Simulation summary

When a neutral In-on-Sc antisite (site 2 of 2) in Sc4InN5 [R-3m] (30-atom cell, from the pure elements) is calculated with PET-MAD-S 1.6 (machine-learned potential), the formation enthalpy is 4.7 eV.

We ran PBE on a neutral Ni-site vacancy in monoclinic Ni2Fe3 [C2/m, no. 12] (30-atom cell, Ni-rich) and found that its formation enthalpy is 1.8 eV.